* a-InZnO (In:Zn = 5:1), In atom (with a share of the trapped electrons; neighbours O at 2.13, 2.19 and 2.36 Å; nearest metal Zn at 2.66 Å; 3.1 Å from the defect) at interstitial H (charge -1; as a hydroxyl; nearest metals Zn at 2.3 Å, Zn at 2.6 Å, In at 2.7 Å, In at 2.7 Å and In at 3.0 Å): LAK ΔSCF on r²SCAN geometries (remark: not checked against measurements; a learned potential made the glass; it may ionize in a larger cell; metals trap two of the electrons, and in HSE06 such forms are almost never as stable as charge +1; includes a lasting rearrangement of the glass; without the cell's charged background, about 0.2 eV higher per unit of positive charge) ΔBE(In 3d) relative to the In mean in the defect-free film -0.25 eV